DFT-r2SCAN run on NaIr(SO4)2 (C2/m) finished: Bader partial charge averaged over Na sites = 0.92 e, Bader partial charge averaged over Ir sites = 1.65 e, Bader partial charge averaged over S sites = 4.05 e, Bader partial charge averaged over O sites = -1.33 e
r2SCAN+rVV10 shifted to the HSE06 gap run on Ba2InAsTe5 (#36) finished: n(0) = 3.20, electronic part of the relative permittivity (ε_el) = 10.3, refractive index at 589 nm = 4.46, long-wavelength refractive-index anisotropy = 0.560, Δn(589 nm) = 1.855, direct absorption edge (α = 1 μm⁻¹) = 1.68 eV
DFT-r2SCAN run on SrAl3 (#194) (remark: metallic, and in good metals electrons carry most of the heat) finished: Pugh's ratio B/G = 1.56, longitudinal wave velocity = 5.73 km/s, sound velocity v_T (shear mode) = 3.37 km/s, average sound velocity = 3.73 km/s, Θ_D = 397 K, amorphous limit of the lattice thermal conductivity = 0.88 W/mK
DFT-r2SCAN run on La6Co13Pb (#140) finished: La 5d electron count per atom (filled states) = 2.4, band center ε_5d − E_F of occupied La states = -1.68 eV, La 4f electron count per atom (filled states) = 0.2, band center ε_4f − E_F of occupied La states = -1.26 eV, Co 3d electron count per atom (filled states) = 7.7, band center ε_3d − E_F of occupied Co states = -2.66 eV
DFT-r2SCAN run on TiCuAuGa (#216) finished: interband contribution to ε_2 at 0.5 eV = 14, interband contribution to ε_2 at 0.75 eV = 34, interband contribution to ε_2 at 1 eV = 31, interband contribution to ε_2 at 1.25 eV = 30, interband contribution to ε_2 at 1.5 eV = 19, interband contribution to ε_2 at 2 eV = 15
r2SCAN+rVV10 run on Y8Si3PTe4 (#166) (remark: metallic, and in good metals electrons carry most of the heat) finished: Pugh's ratio B/G = 1.50, longitudinal wave velocity = 5.04 km/s, sound velocity v_T (shear mode) = 3.00 km/s, average sound velocity = 3.32 km/s, Θ_D = 330 K, amorphous limit of the lattice thermal conductivity = 0.68 W/mK
DFT-r2SCAN run on Y2MgRh4As3 (P-4m2) finished: real part ε_1 of the complex permittivity for 633 nm light = 3.4, absorptive part ε_2 of the complex permittivity for 633 nm light = 14
DFT-r2SCAN run on Ni2ZnGe (#123) finished: ρ × λ (worst axis) = 8.18 ×10⁻¹⁶ Ω m²
DFT-r2SCAN run on TaNb2C2 (#166) finished: Bader partial charge averaged over Ta sites = 1.92 e, Bader partial charge averaged over Nb sites = 0.95 e, Bader partial charge averaged over C sites = -1.91 e
DFT-r2SCAN run on Ta4W3Pd (Pmmm) finished: ρ × λ (worst axis) = 13.7 ×10⁻¹⁶ Ω m²
r2SCAN+rVV10 shifted to the HSE06 gap run on C7H7BrO (#4) finished: direct absorption edge (α = 1 μm⁻¹) = 4.89 eV, calculated excess of the optical onset over the energy gap = 0.36 eV, direct absorption edge (α = 10 μm⁻¹) = 4.93 eV, 589 nm absorption coefficient due to k-conserving transitions = 0.00 per μm, photovoltaic efficiency limit of a 0.5 μm film from direct optical transitions = 0.0 %
DFT-r2SCAN run on Y2InPb3 (#65) finished: NN In–Pb separation = 3.24 Å, NN Pb–Pb separation = 3.25 Å, NN Y–Pb separation = 3.25 Å
r2SCAN+U run on Na2CuMnF8 (#12) finished: rate of change of the band gap with pressure = 10.8 meV/GPa, calculated dE_g/d ln V = -0.47 eV, calculated logarithmic volume derivative of the minimum direct bandgap = -0.47 eV, fractional change in magnetic moment per fractional change in volume = 0.12, B = 43.2 GPa
DFT-r2SCAN run on K3GaF6 (#14) finished: formation enthalpy = -3.1 eV atom⁻¹
DFT-r2SCAN run on Ag2In6Sn (#12) finished: Drude plasma frequency = 6.06 eV, rms electron group velocity at E_F = 10.1 ×10⁵ m/s, resistivity–mean free path product (ρλ) = 14.1 ×10⁻¹⁶ Ω m², ω_p,min = 5.85 eV, plasma frequency along the direction where it is highest = 6.33 eV, ρλ product along the best axis = 13.2 ×10⁻¹⁶ Ω m²
DFT-r2SCAN run on La2Ni5Cu12 (#166) finished: EFG V_zz (La) = 1.87 ×10²¹ V/m², asymmetry parameter of the electric field gradient at La = 0.00, magnitude of e²qQ/h at the La site = 9.32 MHz, position of the highest-frequency peak in the lanthanum NQR spectrum = 2.00 MHz